EuRh2Ge2 (I4/mmm): calculated and measured properties

Lattice constant a. Calculations give 4.123 Å with DFT-PBEsol. Measurements give 4.164 Å (CeAl2Ga2 type).

Lattice constant c. Calculations give 10.46 Å with DFT-PBEsol. Experiment gives 10.601 Å (CeAl2Ga2 type).